First-principles data

crystal, symmetry, case, functional, third-order force as a percentage of the second-order force for classical thermal displacements, % of heat-carrying phonon scattering from 4ph processes
magnesium zinc telluride MgZn2Te3, Cc, at 300 K, r2SCAN+rVV10, 22, 21